vacant O site with 2 of the surrounding O atoms replaced by 2 N near the SiO$_{2}$/InGaZnO$_{4}$ interface (both amorphous, model 2), z = 3.2 Å into amorphous InGaZnO$_{4}$, with z = 0 at interface 1 by HISS (remark: one site in one model; a metastable level in HSE06; the glass itself may hold the carrier; involves a charge at which two N have bonded as N2 or its anion; a nearby site is lower; a lower state of another sort isn't counted; the defect moves or rebonds away from this site; includes a wider rearrangement of the stack; an unsure charge correction; the same calculation in HSE06 missed its lab check) → (+5/+4) charge transition level above the a-InGaZnO$_{4}$ VBM 2.83 eV
Cu on Ga's site near the interface of amorphous Al2O3 on amorphous InGaZnO4, 0.5 Å into the amorphous InGaZnO4 from interface 2, at a site bonded to 5 O by HISS (remark: one site in one model) → (0/-1) charge transition level above the a-InGaZnO$_{4}$ VBM 1.56 eV